Compound, System, Theory, Remark, +2/0 trap level above the GaAs valence band edge [eV], +1/0 trap level above the GaAs valence band edge [eV], 0/-1 trap level above the GaAs valence band edge [eV], 0/-2 trap level above the GaAs valence band edge [eV]
an As vacancy with added F near the interface of Al2O3 on Ga-terminated GaAs(001), "1.7 Å into the GaAs from interface 1, the upper cation-terminated (001) face of GaAs against Al2O3", r2SCAN meta-GGA, one site in one model; one charge is only metastable; includes a wider rearrangement of the stack; its depth differs with its charge; the same calculation in HSE06 missed its lab check, -0.02, -0.48, 1.38, 0.87